Q: What does hybrid DFT (HSE06) give for Lu on Hf's site in monoclinic HfO2 [P21/c] (charge 0, spin 1/2, about C1 symmetry, nucleus: O with 2 Hf at 2.00 to 2.09 Å and 1 Lu at 2.14 Å, 2.86 Å from the atom with the most spin) (remark: a lower, rearranged state exists)?
A: The ¹⁷O HFC principal value Aii (lowest in magnitude) is -0.07 MHz, the intermediate-magnitude principal value of the ¹⁷O hyperfine tensor is -0.18 MHz, the ¹⁷O A-tensor eigenvalue of largest magnitude is -12.8 MHz and the core spin-polarisation contribution to A_iso(¹⁷O) is 3.37 MHz.